N dangling bond (back-bonded to two Si atoms) with added F near the Si3N4/Si(001) interface, 4.4 Å into the amorphous Si3N4 from interface 1 / DFT-r2SCAN (remark: one site in one model; the site was built around H, so may be tight; a lower structure may be missing; not checked against measurements) / binding energy of F referenced to interstitial F (4.5 Å into the amorphous Si3N4), Fermi energy at the VBM of Si, positive = bound -1.01 eV / F dissociation energy to an interstitial site 4.5 Å into a-Si3N4, EF at the silicon midgap (positive if bound) -1.77 eV / F binding energy (positive if bound) relative to interstitial F 4.5 Å into amorphous Si3N4, Fermi level at the CBM of Si -2.53 eV